DFT results

Within PBEsol, the (10-10) facet of Al3As2Sb (P63mc) (7.1 Å thick) is found to have an IP of 4.84 eV.
Within HSE06, the (001) facet of ZnCdGe2O6 (C2/c) (10.6 Å thick) is found to have an IP of 7.87 eV.